Q: What does PBEsol give for TiPdSi2 (Pmc21) (-3.6% uniaxial strain along [001])?
A: The density of states within about 0.2 eV of the Fermi level is 0.412 states/eV per atom, the energy relative to the unstrained cell is 5.971 meV/atom and the uniaxial stress, positive in tension is -3.763 GPa.

Task: estimate the PBE result for Co6HfZr2Si6 (C2/m) (+1.5% uniaxial strain along [100]).
Answer: density of states within about 0.4 eV of the Fermi level 0.584 states/eV per atom, energy relative to the unstrained cell 2.429 meV/atom and uniaxial stress, positive in tension 3.905 GPa